First-principles data

* Hf8C3N4 in No. 12: r2SCAN mean Bader charge on hafnium atoms 1.84 e, mean Bader charge on carbon atoms -2.26 e, mean Bader charge on nitrogen atoms -1.97 e
* K6Na3GaP4 in No. 194: r2SCAN+rVV10 mean Bader charge on potassium atoms 0.72 e, mean Bader charge on sodium atoms 0.78 e, mean Bader charge on gallium atoms 0.51 e, mean Bader charge on phosphorus atoms -1.80 e
* CeY2Cu2Al7 in No. 166: r2SCAN mean Bader charge on cerium atoms 1.34 e, mean Bader charge on yttrium atoms 1.40 e, mean Bader charge on copper atoms -1.59 e, mean Bader charge on aluminum atoms -0.14 e
* Rb2Pb(CO3)2 in No. 166: r2SCAN mean Bader charge on rubidium atoms 0.88 e, mean Bader charge on lead atoms 1.54 e, mean Bader charge on carbon atoms 2.33 e, mean Bader charge on oxygen atoms -1.33 e
* ZnNi4O8 in No. 166: r2SCAN+U mean Bader charge on zinc atoms 1.42 e, mean Bader charge on nickel atoms 1.48 e, mean Bader charge on oxygen atoms -0.92 e
* NaCu2NbS4 in No. 40: r2SCAN mean Bader charge on sodium atoms 0.90 e, mean Bader charge on copper atoms 0.49 e, mean Bader charge on niobium atoms 1.79 e, mean Bader charge on sulfur atoms -0.92 e
* Ti5Ta2Mo5 in No. 12: r2SCAN mean Bader charge on titanium atoms 1.03 e, mean Bader charge on tantalum atoms -0.46 e, mean Bader charge on molybdenum atoms -0.85 e
* Sr3Au3Al2 in Cmcm: r2SCAN mean Bader charge on strontium atoms 1.34 e, mean Bader charge on gold atoms -2.08 e, mean Bader charge on aluminum atoms 1.12 e
* LaScPd2Si2 in No. 164: r2SCAN mean Bader charge on lanthanum atoms 1.60 e, mean Bader charge on scandium atoms 1.61 e, mean Bader charge on palladium atoms -1.13 e, mean Bader charge on silicon atoms -0.48 e
* Pd4Pt7In in No. 2: r2SCAN mean Bader charge on palladium atoms 0.08 e, mean Bader charge on platinum atoms -0.20 e, mean Bader charge on indium atoms 1.12 e
* LaO(O2) in No. 63: r2SCAN mean Bader charge on lanthanum atoms 2.16 e, mean Bader charge on oxygen atoms -0.72 e
* CuUF6 in No. 2: r2SCAN+U mean Bader charge on copper atoms 1.39 e, mean Bader charge on uranium atoms 2.92 e, mean Bader charge on fluorine atoms -0.72 e